[transition-state theory on r2SCAN+rVV10 (no better than guessing on published processes)] bare Ru(0001) versus amorphous Si3N4 with 4.3 NH2 and 4.3 NH per nm², initial uptake of bis(2,4-dimethylpentadienyl)ruthenium after the inhibitor aniline (100 Pa; a full layer wherever it stays), precursor at 10 Pa (remark: this method missed its lab check on sticking probabilities; first steps on ideal surfaces, not a film's selectivity; one patch of a glass that a learned potential made; the slab has a lower form; this approach missed its lab check on selectivity; uptake on Ru(0001) may be too high): log10 of the uptake rate on Ru(0001) over that on Si3N4 (150 °C) = 10.0, log10 of the uptake rate on Ru(0001) over that on Si3N4 (250 °C) = 6.4, log10 of the uptake rate on Ru(0001) over that on Si3N4 (350 °C) = 4.3